rev-vdW-DF2 run on clean TiN(100), ordered monolayer of the phosphonic acid C6H6F9O3P (R-PO(OH)2 → RPO3H* + ½ H2, R = 1H,1H,2H,2H-perfluorohexyl) (remark: not checked against measurements; a small difference, which magnifies errors) finished: ΔE_rxn per additional molecule for a coverage change from 2.80 to 3.20 nm⁻² (exothermic if negative) = -5.6 eV, ΔE_rxn per additional molecule for a coverage change from 3.20 to 3.74 nm⁻² (exothermic if negative) = -4.0 eV
DFT-r2SCAN run on Ti3SiC2 in P63/mmc, Nb on Ti's site, the lowest of the inequivalent sites finished: Bader charge on Nb = 1.82 e, Nb magnetic moment = 0 μ_B, trace of the relaxation volume tensor = 2.2 Å3, shortest Nb-C interatomic distance = 2.21 Å
rev-vdW-DF2//r²SCAN+rVV10 run on bulk SnF4 in I4/mmm, etch reaction SnF4(s) + 2 HCOOH(g) → SnF2(HCOO)2(g) + 2 HF(g) (remark: only r2SCAN+rVV10 has a lab check's verdict) finished: energy change of the overall reaction per etched atom = 1.01 eV
rev-vdW-DF2 run on the reaction CuH* + H* → Cu* + H2* on Al/Cu-terminated θ-CuAl2(101) (remark: this method missed its lab check; the saddle is only one stage's, and another may be higher; DFT didn't follow the whole path) finished: E_TS − E_IS, with the reactants adsorbed separately as the initial state = 1.02 eV
HISS run on w-aluminium nitride, complex formed by aluminum-site boron and a hydrogen interstitial defect, net spin 0 μB at charge +1 and 1 μB at charge 0 (remark: one charge is never the lowest (negative U); such barriers missed their lab check, and real ones can be far lower) finished: classical activation energy for electron capture at charge +1, from the CC diagram = 0.40 eV, Marcus activation energy for electron capture by the defect in charge state +1 = 0.06 eV, classical hole trapping barrier from configuration-coordinate potential energy curves, defect charge 0 before capture = 2.31 eV
DD-r²SCAN run on 4H-carborundum, silicon-site rhenium, in its lowest form at each charge (remark: not checked against measurements) finished: relaxation volume in charge state -1 with the Fermi level at the valence band maximum = 7.6 Å3, V_rel (q = -1, E_F = CBM) = 7.1 Å3, sensitivity of the defect formation energy to biaxial tensile strain in the (001) plane, charge state -1, electron chemical potential at the VBM = -175 meV/%, dE^f/dε under [100] uniaxial tension, charge state -1, E_F = E_V = -70 meV/%
DD-r²SCAN run on diamond cubic elemental silicon in Fd-3m, complex formed by substitutional indium and a nickel interstitial defect, in its lowest form at each charge finished: lowest diagonal component of the elastic dipole tensor in its principal axes, for charge state +1 and a Fermi level at the valence band edge (positive if it swells the crystal) = -0.2 eV, median eigenvalue of P_ij for q = +1 and E_F = E_v (positive = lattice expansion) = 14.0 eV, highest principal component of the elastic dipole tensor, P_max (charge state +1, Fermi level at the valence band maximum, positive for expansion of the host) = 17.8 eV
DFT-r2SCAN run on nitrogen substituting for oxygen near the interface of amorphous SiO2 on amorphous InGaZnO4, 1.3 Å into the amorphous InGaZnO4 from interface 1 (remark: one site in one model; the glass itself may hold the carrier; includes a wider rearrangement of the stack; an unsure charge correction; its depth differs with its charge; the same calculation in HSE06 missed its lab check) finished: thermodynamic transition level ε(+3/+2) relative to the valence band maximum of amorphous InGaZnO4 = 1.13 eV, thermodynamic transition level ε(+3/0) relative to the valence band maximum of amorphous InGaZnO4 = 0.96 eV, thermodynamic transition level ε(+2/0) relative to the valence band maximum of amorphous InGaZnO4 = 0.88 eV
DFT-r2SCAN run on amorphous InGaO_x (In/Ga = 1/2), Ga atom (bonded to 4 O; to 5 O without the defect; 2.37 Å from the defect) at an O vacancy holding one H (charge +1; as H on metal; the missing O was bonded to 1 In and 3 Ga; nearest metals Ga at 1.9 Å, Ga at 1.9 Å, Ga at 2.4 Å, In at 2.7 Å and Ga at 3.2 Å) (remark: such values missed their lab check; a learned potential made the glass) finished: ⁷¹Ga quadrupole coupling C_Q (eQV_zz/h) = 28.2 MHz, electric field gradient asymmetry parameter = 0.55
ωB97M-V//ωB97X-D3(BJ) run on the gas-phase oxidative addition Ir(CH2CHCH2)(CO)3 + H2 → IrH2(CH2CHCH2)(CO)3 (remark: this method missed its lab check on transition metals' reaction enthalpies) finished: ΔH of reaction at 298 K = -17.4 kJ mol⁻¹, ΔG of reaction at 100 °C and 1 bar = 20.9 kJ mol⁻¹, ΔG of reaction at 200 °C and 1 bar = 31.8 kJ mol⁻¹, ΔG of reaction at 300 °C and 1 bar = 42.9 kJ mol⁻¹, ΔG of reaction at 400 °C and 1 bar = 54.1 kJ mol⁻¹
DFT-PBEsol run on hydroxylated α-cristobalite SiO2(101) (single silanols, 4.9 OH/nm²), band of the rock of CH3 bonded to C (mixed with the C-C stretch of CH3 bonded to C; the 2nd highest in wavenumber of 3 such; 5 modes per cell) at the reacting site after the step O-H* + Mo(NtBu)2(NMe2)2 → O-Mo(NtBu)2(NMe2)* + HNMe2, 1.6 nm² cell (remark: not checked against measurements; the product may have lower forms) finished: out-of-plane IR intensity per cell = 14 km/mol
r²SCAN+rVV10 run on Mo(110)-(2×1) with 0.5 ML of O in threefold hollow sites, Mo atom (bonded to O and 4 Cl, and to O of the surface) of intact adsorbed MoOCl4, coverage 0.89 per nm² (remark: partly dissociated, with a bond stretched by over 18%; at best metastable, as a reacted form is lower) finished: bonded Mo–O distance = 2.06 Å, shortest Mo-Cl bond distance = 2.26 Å, longest Mo–Cl bond length = 2.76 Å, interatomic distance of the Mo-O bond (adsorbate to substrate) = 2.31 Å, height relative to the topmost heavy atom of the surface before adsorption = 1.9 Å